Computed values

Rb₂PdBr₄Cl₂(1 0 1) surface in I4/mmm, #139, 5.9 Å thick layer
functional: rev-vdW-DF2
ionization potential: 6.3 eV

Nb-Cr-Ni compound NbCrNi₁₄ in P4/mmm, #123, neutral Ni vacancy defect (Vac(Ni)) (site 3 of 5), 32-atom supercell
functional: DFT (r2SCAN)
D(E) averaged from about 0.4 eV below to about 0.4 eV above EF: 1.051 states/eV per atom
electron spin polarization in an energy window around EF: -38.31 %
total magnetic moment per cell: 16.57 μB
max. atomic spin moment ms: 2.642 μB